First-principles data

crystal	symmetry	theory	shear modulus (Hill average) [GPa]	Young's modulus (Hill average) [GPa]	highest zone-centre vibration of the computed cell [cm⁻¹]	Poisson's ratio (Hill average)	longitudinal speed of sound in a polycrystal [km/s]	transverse speed of sound in a polycrystal [km/s]
SbTe2Se3	Pm	PET-OMAD-S (machine-learned potential)	12.14	33.43	181.5	0.376	3.087	1.375